Calculated properties

MoO2Cl2 adsorbed on a full inhibitor layer of methanethiol (bound by MeSH → CH3S* + ½ H2; 6.2 per nm²) on bare (100) face of TiN (A = 1.78 nm² per cell) was studied in r²SCAN+rVV10 (remark: not checked against measurements; it binds more strongly between the inhibitors; its electronic state is in doubt), where its adsorption energy of the intact molecule, negative when bound equals -0.57 eV.
The reaction MoCl5 → MoCl4* + Cl* at a full inhibitor layer of acetylacetone (enol) (bound by Hacac + OH* → C5H7O2* + H2O; 3.3 per nm²) on amorphous HfO₂ film surface with an areal OH density of 6.7/nm² (A = 1.19 nm² per cell) was studied in HSE06-D3(BJ)//r²SCAN+rVV10 (remark: not checked against measurements; in the adsorbed product the ligand only bridges to the surface; one patch of a glass that a learned potential made), where its reaction energy to the adsorbed products, relative to the separated reactants equals 0.16 eV.
Within r²SCAN+rVV10, the reaction C4H11Si* → C4H9* + H2Si* at a full inhibitor layer of butylsilane (bound by SiH3(nBu) → SiC4H11* + ½ H2; 4.7 per nm²) on bare W(110) slab (A = 1.48 nm² per cell) is found to have a Bader net atomic charge of the reacting W at the saddle point of 0.42 e, a Bader net atomic charge of the reacting Si at the saddle point of 1.15 e and a Bader net atomic charge of the reacting C at the saddle point of -0.42 e.
The reaction Hf(NMe2)4 → C8H23HfN4* + H* (by C-H scission; Hf(NMe2)4 = tetrakis(dimethylamido)hafnium) at a full inhibitor layer of aniline (bound by aniline → C6H6N* + ½ H2; 3.7 per nm²) on bare Cu(110) slab (A = 1.08 nm² per cell) was studied in rev-vdW-DF2//r²SCAN+rVV10 (remark: not checked against measurements), where its energy of the transition state with respect to the separated reactants equals 0.65 eV, its activation barrier from the adsorbed state equals 1.31 eV and its reaction energy to the adsorbed products, relative to the separated reactants equals 0.19 eV.
Within r²SCAN+rVV10, the reaction C6H6N* + H2 → aniline + H* at a full inhibitor layer of aniline (bound by aniline → C6H6N* + H*; 1.4 per nm²) on a-SiO₂ in the dried state (surface concentration of free OH: 1.4/nm²) with Si sites that are strained and exposed (A = 1.45 nm² per cell) (remark: one patch of a glass that a learned potential made; the slab has a lower form) is found to have a final-state (FS) bond length of the new H–Si bond of 1.46 Å.
Within transition-state theory on rev-vdW-DF2//r²SCAN+rVV10, the reaction Mn(EtCp)2 → C14H17Mn* + H* (by C-H scission; Mn(EtCp)2 = bis(ethylcyclopentadienyl)manganese) on bare Ru(0001) slab (surface cell area 1.01 nm², p = 10 Pa) (remark: this method missed its lab check on sticking probabilities; crowded by its periodic images; other bonds change too; the adsorbed molecule has a nearly broken bond; the gas's spin state is unsure) is found to have a lg(r_net / s⁻¹) per site, competing pathways excluded, T = 150 °C of 4.2, a lg(r_net / s⁻¹) per site, competing pathways excluded, T = 250 °C of 4.2, a lg(r_net / s⁻¹) per site, competing pathways excluded, T = 350 °C of 4.1 and a lg(r_net / s⁻¹) per site, competing pathways excluded, T = 450 °C of 4.1.
Within transition-state theory on r²SCAN+rVV10, WCl5 adsorbed on a full inhibitor layer of acetylacetone (enol) (bound by Hacac + OH* → C5H7O2* + H2O; 3.6 per nm²), less one molecule per cell, on amorphous Al₂O₃ film surface with an areal OH density of 7.2/nm² (surface cell area 1.11 nm², p = 10 Pa) (remark: not checked against measurements; one patch of a glass that a learned potential made; the slab has a lower form; with estimated vibrations) is found to have a log10(equilibrium coverage) of the molecularly adsorbed species at 400 °C, as a fraction of sites and with reactions neglected of -4.1.